Ba$_2$BiO$_2$(PO$_4$) in Cmc2$_1$, #36 by r²SCAN -> magnetic moment 0.00 μB per atom
AlBi2Hf4N2 in P6_3/mmc, No. 194 by r2SCAN+rVV10 -> magnetic moment 0.00 μB per atom
KBaGd$_2$ONI$_4$ in C2/m, #12 by r2SCAN+rVV10 -> magnetic moment 0.00 μB per atom
B7N5 in C2/m by r²SCAN -> magnetic moment 0.00 μB per atom
Li$_4$CdSi$_2$Te$_3$Se$_4$ in C2, #5 by r2SCAN+rVV10 -> magnetic moment 0.00 μB per atom
InMoO$_2$ in P2$_1$/m, #11 by r2SCAN+rVV10 -> magnetic moment 0.00 μB per atom
CoNb4S4 in C2/m by r²SCAN (remark: the magnetic order is undecided) -> magnetic moment 0.00 μB per atom
Be$_8$BCl$_3$F$_{16}$ in Pmm2, #25 by r²SCAN -> magnetic moment 0.00 μB per atom
CsLaTi2O6 in Pm-3m by r2SCAN+rVV10 -> magnetic moment 0.00 μB per atom
K2Zn3H8 in P21/c by r²SCAN -> magnetic moment 0.00 μB per atom
NaZn$_2$Ta$_2$F$_{15}$ in P2/c, #13 by r²SCAN -> magnetic moment 0.00 μB per atom
FeW$_4$(N$_3$)$_{23}$NBr in P1, #1 by r2SCAN+rVV10 -> magnetic moment 0.00 μB per atom